{"compound": "hexagonal Sc3Ni2Si4", "space_group": "P-62m, #189", "method": "PBE", "ρ [g/cm3]": 4.23, "decomposition energy (negative if stable) [meV atom⁻¹]": 92, "cohesive energy (E_coh) [eV atom⁻¹]": 5.21, "DOS at E_F [per eV per atom]": 0.54}